Simulation summary

At the PBEsol on r²SCAN geometries level, vacancy-mediated cadmium diffusion in B2Ti [P6/mmm, #191] (replacing titanium, with a titanium-site vacancy as its partner) (remark: not checked against measurements; activation energies built on it missed their lab check) shows a migration barrier within the (001) plane of 5.56 eV, an Em (3D), upper bound of 8.86 eV and a highest saddle-point energy for solute jumps, relative to the most stable solute–vacancy pair of 1.18 eV.

According to r²SCAN+rVV10, a surface O atom (bonded to Hf, and to V of the adsorbate; 0.1 Å above the adsorbate-free surface's top heavy atom) beside the adsorbed product of the step O-H* + VOCl3 → O-VOCl2* + HCl on hydroxylated (-111) face of monoclinic-phase HfO2 bearing 2.3 terminal and 2.3 bridging OH groups per square nanometer (adsorbate coverage of 0.76 per nm²) (remark: the product may have lower forms) has a d_O-Hf of 2.14 angstrom and an O–V(ads) bond length of 1.68 angstrom.

According to DFT (r2SCAN), the (H_{i} + Ti_{Ga}) complex in beta-Ga2O3 (charge state +1, 6-fold coordinated Ga site, C1 symmetry) has a H-O bond distance at the defect site of 0.984 angstrom, a H···O distance from the defect H atom to the nearest acceptor it points toward of 1.876 angstrom and a total spin magnetic moment of 1 Bohr magnetons.

At the DFT (r2SCAN) level, a Ga atom (bonded to 4 O; 2.87 Å from the defect) at an O vacancy (charge +2; the missing O was bonded to 3 Ga; nearest metals Ga at 2.2 Å, Ga at 2.2 Å, Ga at 2.8 Å, Ga at 2.9 Å and Ga at 3.5 Å) in amorphous In-Ga oxide (In:Ga = 1:1) (remark: such values missed their lab check; a learned potential made the glass) shows a ⁷¹Ga C_Q of 7.8 MHz and a η (EFG) of 0.85.

At the HSE06 on r²SCAN geometries level, an O atom (bonded to 1 In and 2 Ga; 3.37 Å from the defect) at interstitial H (charge +1; as a hydroxyl; nearest metals Ga at 2.4 Å, Ga at 2.6 Å, In at 2.8 Å, In at 3.1 Å and Zn at 3.3 Å) in low-density amorphous InGaZnO4 (5.24 g/cm³) (remark: such values missed their lab check; a learned potential made the glass; includes a lasting rearrangement of the glass) shows a C_Q(¹⁷O) of 5.92 MHz.

According to transition-state theory with Eckart tunneling on ωB97M-V//ωB97X-D3(BJ), the reaction of SiF4 with SiHCl3 to form SiCl3SiF3 and HF in the gas phase (remark: not checked against measurements) has a log₁₀[k∞(100 °C)/(cm³ molec⁻¹ s⁻¹)] of -57.3, a log₁₀[k∞(200 °C)/(cm³ molec⁻¹ s⁻¹)] of -48.2, a log₁₀[k∞(300 °C)/(cm³ molec⁻¹ s⁻¹)] of -42.2 and a log₁₀[k∞(400 °C)/(cm³ molec⁻¹ s⁻¹)] of -38.0.

According to harmonic transition-state theory on rev-vdW-DF2, Al(CH3)3* → Al(CH3)2* + CH3* on Al-terminated θ-CuAl2(001) with 6.8 preadsorbed I atoms per nm² (in-plane cell area 1.46 nm²) (remark: this method missed its lab check on clean surfaces' barriers; the surface itself rearranges; the layer rearranges into a higher form than its reference, and a lower one may exist; only an estimate, as no saddle converged) has a decadic logarithm of the forward rate coefficient in s⁻¹ at 200 °C of 2.2, a decadic logarithm of the forward rate coefficient in s⁻¹ at 300 °C of 3.6, a decadic logarithm of the forward rate coefficient in s⁻¹ at 400 °C of 4.7 and a log10 of the backward rate constant in site⁻¹ s⁻¹ at 300 °C and unit coverages of 6.0.

According to hybrid DFT (HSE06), the point defect Au_{i} in Al7BN8 [Cm, #8] (chemically ordered alloy) (remark: a lower state may be missing; spin-orbit coupling matters here, and is left out; less sure for a partly filled d or f shell; a charge may not be stable; the host's gap may be too narrow; this method missed its lab check) has a (2−/−) CTL above the VBM of 4.46 eV and a (2−/−) CTL below the CBM of 0.59 eV.

At the r²SCAN+rVV10 level, monolayer AgScP2S6 in the CuInP2S6 structure (dipole-up state, relaxation started from a polar geometry) (remark: not checked against measurements; it has no polar well) shows a valence band maximum relative to the vacuum above (at M) of -6.386 eV and a vacuum-aligned CBM at K (top-side vacuum reference) of -4.136 eV.

According to harmonic transition-state theory on RPBE//rev-vdW-DF2, the splitting of surface-bound CH3CH2OH into surface-bound CH2CH2OH and one hydrogen adatom on iridium (111) precovered with methylcyclopentadienyl at an areal density of 1.9 nm⁻² (in-plane cell area 1.61 nm²) (remark: any barrier to entering the layer is left out) has a common logarithm of the reaction probability per surface collision from the gas phase at 300 °C, layer blocking not included of -17.5.

At the r²SCAN+rVV10 level, Mn 4-mer on Si(111) with a complete CH3 termination of one CH3 on every top Si atom (unreacted with the surface) (remark: this method missed its lab check; rests on an intact structure that is metastable against reacting with the surface; its magnetic state differs between methods) shows an E(heaped or upright) − E(flat-lying) of -0.73 eV.

At the ωB97M-V/SMD//B3LYP-D4 level, the first intermediate in the aqueous cleavage of the Ge-Ge bond of Ge(GeH3)2(OH)-GeH3 (a cluster model of germanium) by water (helped by NH3) (3 further explicit waters, etchant at 1 mol/L, associative path; at this point: adduct) shows a WBI of the Ge–Ge bond to the leaving group of 0.95, an IAO net charge q(Ge) of the central atom of 0.45 e and a net atomic charge of the leaving Ge from IAO population analysis of 0.25 e.

At the DFT (PBEsol) level, non-polar orthorhombic (Pbcn) Hf0.5Zr0.5O2 with Se on 6.25% of the anion sites (relaxed lattice parameters and positions (zero stress), one Hf16Zr16O60Se4 SQS, no configurational averaging) (remark: not checked against measurements) shows a shortest pseudocubic lattice parameter of 5.048 angstrom, a middle pseudocubic lattice parameter of 5.266 angstrom and a longest pseudocubic lattice constant of 5.718 angstrom.

At the DD-PBE0 on HSE06 geometries level, the (Sr_{Hf} + N_{O}) complex in HfO4Zr [Pc, #7] (polar orthorhombic phase, Hf and Zr in alternate (001) planes, charge +2, spin 1/2, on the O site with 2 Hf and 1 Zr at a mean 2.11 Å, about C1 symmetry, nucleus: O with 1 N at 1.35 Å, 2 Hf at 2.35 Å and 2 Zr at 2.48 to 2.51 Å, 1.35 Å from the atom with the most spin) shows a Fermi contact hyperfine coupling a_iso of ¹⁷O of -16.8 MHz, a ¹⁷O anisotropic hfi parameter (A∥ − a)/2 of -30.6 MHz, a ¹⁷O nuclear quadrupole coupling e²Qq/h of -11.6 MHz and a ∫(ρ↑ − ρ↓) dV over the atom's Voronoi cell of 0.165 electrons.

At the r²SCAN molecular dynamics level, the recoil ejection of W from the surface of H/W(110) at a coverage of 3.5 atoms/nm² (θ = 0° kick along the outward normal to W, 11.21 eV, anchored by 10 W-W and 1 W-H bonds, 1.06 Å below the highest atom, 0.85 nm² cell, 0 K, single trajectory) shows a local magnetic moment in the atomic spheres of the W at 16.19 fs of 0.00 Bohr magnetons, a local magnetic moment in the atomic spheres of the W at 31.59 fs of 1.41 Bohr magnetons, a local magnetic moment in the atomic spheres of the W at 49.19 fs of 2.18 Bohr magnetons, a local magnetic moment in the atomic spheres of the W at 68.99 fs of 3.30 Bohr magnetons, a local magnetic moment in the atomic spheres of the W at 94.83 fs of 3.91 Bohr magnetons and a local magnetic moment in the atomic spheres of the W at 124.83 fs of 4.19 Bohr magnetons.

At the r²SCAN with semicore states level, an O atom (bonded to 1 Ga and 2 Zn at 1.79 to 1.97 Å) in amorphous In-Ga-Zn oxide (In:Ga:Zn = 2:3:1) (defect-free, quenched sample 4) (remark: such values missed their lab check; a learned potential made the glass) shows a C_Q(¹⁷O) of 5.50 MHz.

At the DFT (r2SCAN) level, a free-standing 0.44 nm thick (10-10) film of Pt2Al3 [P-3m1] (4 atomic layers, both faces Al-terminated, 300 K, current along [1-210], by projection on atomic spheres) (remark: very sensitive to the Fermi level) shows a relative contribution of atomic layer 1 from the top (aluminum) to the ballistic conductance of 16.2 % and a G_layer/G_total (ballistic, layer 2 from the top, Al/Pt) of 33.8 %.

According to DD-r²SCAN, C on O's site next to Sc on Zr's site in monoclinic ZrO2 [P21/c] (in its lowest form at each charge) (remark: not checked against measurements) has a defect relaxation volume in charge state +1 at EF = E_VBM of 3.5 Å3 and a trace of the relaxation volume tensor for q = +1, EF at the CBM of 3.8 Å3.

At the HSE06 on r²SCAN geometries level, an O atom (bonded to 3 Ga and 1 Zn; to 2 Ga and 1 Zn without the defect; 2.89 Å from the defect) at interstitial H (charge -1; as a hydroxyl; nearest metals Zn at 2.2 Å, Ga at 2.6 Å, Ga at 2.7 Å, Ga at 2.8 Å and Ga at 2.9 Å) in amorphous gallium zinc oxide with an atomic Ga:Zn ratio of 5:1 (remark: such values missed their lab check; a learned potential made the glass; metals trap two of the electrons; includes a lasting rearrangement of the glass) shows a C_Q(¹⁷O) of -2.99 MHz.

At the B3LYP-D4/C-PCM level, OH⁻-induced splitting of Si(OH)F2-OSiH3 (SiO2 model cluster) at its Si–O bond under aqueous conditions (no explicit water beyond the model, etchant concentration 1 mol·L⁻¹, associative mechanism) (remark: this method missed its lab check; with so few waters the barrier may be far off) shows a Gibbs free energy at 25 °C of the upper point relative to the lower point (points taken from the ωB97M-V barrier) of 82.4 kJ/mol.

According to r²SCAN with half a core hole, an O atom (of a hydroxyl; neighbours Ga at 1.88 Å (which has 4 O), Ga at 1.91 Å (5 O); H at 0.984 Å; 0.98 Å from the defect) at interstitial H (charge +1; as a hydroxyl; nearest metals Ga at 2.6 Å, Ga at 2.6 Å, Ga at 2.7 Å, Ga at 3.1 Å and In at 3.3 Å) in amorphous indium gallium oxide with an atomic In:Ga ratio of 1:2 (broadening of 1 eV, energy axis shifted so the ZnO peak matches experiment) (remark: not checked against measurements; a learned potential made the glass; includes a lasting rearrangement of the glass) has an O K-edge XANES peak height (absolute cross section, peak 1 of 2) of 1.07 Mb and an O K-edge XAS peak cross-section (peak 2 of 2) of 1.30 Mb.

According to r²SCAN+rVV10, (001)-oriented polar orthorhombic Hf0.5Zr0.5O2 (space group Pca2_1) between short-circuited nitrogen-terminated TiN(111) electrodes (8 cation planes thick, ordered alloy, rock-salt TiN strained to fit the film, abrupt single-domain model, polarization counted from cubic fluorite, with 1/2 O added and 1/2 H added for each outermost cation at its top interface, polarized away from the top interface) (remark: not checked against measurements; an electrode reconstructed) has an out-of-plane electric field Ez inside the film (negative if antiparallel to P) of 6.2 MV/cm.

At the HSE06-D3(BJ)//r²SCAN+rVV10 level, the etch step *GaF2 + HF(g) → *GaF2-F + H (on 1 N) (HF splitting its H-F bond) on GaN(0001) with 3 F per 4 outermost Ga atoms (surface area of 1.05 nm² per cell) (remark: not checked against measurements; other bonds change too; the polar slab has an unscreened field; the product isn't quite the equation's) shows an energy change from the separated reactants to the product of -0.28 eV.

At the transition-state theory on RPBE//r²SCAN+rVV10 level, the reaction O-H* + O-TiBr3* → (O)2TiBr2* + HBr (later ligand exchange; following O-H* + TiBr4 → O-TiBr3* + HBr; the grafted Ti is bonded to one O and one OH of the surface) on amorphous SiO2 with 4.1 OH/nm² (A = 1.45 nm² per surface cell) (remark: r2SCAN+rVV10 missed its lab check on barriers; one patch of a glass that a learned potential made) shows a lg(k/s⁻¹) at 100 °C of 6.2, a lg(k/s⁻¹) at 200 °C of 7.4, a lg(k/s⁻¹) at 300 °C of 8.2 and a lg(k/s⁻¹) at 400 °C of 8.8.